Ti2AgB2 (space group Cmmm) by DFT (r2SCAN) → volume per atom 11.9 Å³ per atom
RbNaLiAs (space group R3m) by WC (remark: doubtful: it includes the strain energy of another functional's geometry) → formation energy from the elements -0.50 eV atom⁻¹
AgAl3 (space group Cmcm) by DFT-LDA → density of states within about 0.2 eV of the Fermi energy 0.353 states/eV per atom
HfTaNb7 (space group Cm) by PET-OMat-S (machine-learned potential) → B0 156 GPa
In3AlAs4 (space group P-4m2) by DFT (PBEsol) → formation energy from the elements -0.24 eV atom⁻¹
Zr5NbAu2 (space group P-4m2) by PBEsol+DMFT → largest lasting magnetic moment of any d shell in the paramagnetic regime 0.242 μ_B, max. instantaneous d moment 1.799 μ_B, quasiparticle mass enhancement 1.050
In2BiSbS6 (space group Pmn2_1), biaxially strained by +1.5% in the (100) plane by hybrid DFT (HSE06) → calculated E_gap 2.36 eV
ZrV5Ga2N2 (space group Amm2) by DFT (PBEsol) → volume per atom 12.4 Å³ per atom
InGaSSe (space group P63mc) by vdW-DF → G_Hill 10.50 GPa, Young's modulus (Voigt–Reuss–Hill average) 27.00 GPa, elastic stiffness coefficient c11 60.03 GPa, elastic stiffness coefficient c12 17.04 GPa, elastic stiffness coefficient c13 8.13 GPa
ferroelectric LiTaO3, +1.6% biaxial (10-10) strain at constant perpendicular cell length by PET-MAD-S 1.6 (machine-learned potential) → strain energy Es 5.242 meV/atom, mean in-plane normal stress in the tension-positive convention 4.829 GPa
RbCdIrI2Br2Cl2 (space group P1) by hybrid DFT (HSE06) → density 4.537 g/cc, mean nearest-neighbour (NN) spacing 2.594 Å, lattice parameter a 6.818 Å, lattice constant b 6.928 Å, lattice constant c 7.748 Å, mean Br–neighbor distance (2 nearest neighbors) 2.644 Å
InGaPAs (space group Pmm2) by revTPSS (remark: doubtful: it includes the strain energy of another functional's geometry) → formation energy from the elements -0.22 eV atom⁻¹
Zn2GeSiN4 (space group I-4), -2% biaxial strain in the (001) plane by PET-MAD-S 1.6 (machine-learned potential) → strain energy Es 7.227 meV/atom, mean in-plane normal stress in the tension-positive convention -5.517 GPa
CsKIn2Cl6 (space group R3) by r2SCAN+D3(BJ)-ATM → mean high-frequency relative permittivity 3.357, directionally averaged long-wavelength refractive index 1.832
Sc7GaN8 (space group P4/mmm), keeping the Sc7InN8 lattice by SG4 → calculated E_gap 0.00 eV
Zr6MoSn (space group Pm-3) by DFT (PBEsol) → volume per atom 20.8 Å³ per atom
SnWS4 (space group R3m) by HSE06+D3(BJ) → calculated E_gap 0.52 eV
CdSnS2 (space group C2/m), biaxially strained by -2.4% in the (001) plane by CHGNet 0.3.0 (machine-learned potential) (remark: without LO-TO splitting) → maximum zone-center phonon frequency (no LO-TO splitting) 222 1/cm
RbMoSeO6 (space group P312), +2% uniaxial strain parallel to [11-20] by hybrid DFT (HSE06) → calculated E_gap 0.00 eV
In4AlAs2Sb3 (space group Imm2) by hybrid DFT (HSE06) → calculated direct band gap 0.415 eV, mh* (harmonic average over directions) 0.073 m₀
CaZn2Al2 (space group I4/mmm) by DFT (PBEsol) → intrinsic resistivity at 300 K 8.3 uOhm cm
SrB2Te4 (space group Cccm) by hybrid DFT (HSE06) → calculated direct band gap 1.053 eV
Ag2GaBSe4 (space group I-4) by mBEEF → formation energy from the elements -0.29 eV atom⁻¹
HfTaGaC (space group P-3m1) by DFT (r2SCAN) → density of states within about 0.2 eV of the Fermi energy 0.279 states/eV per atom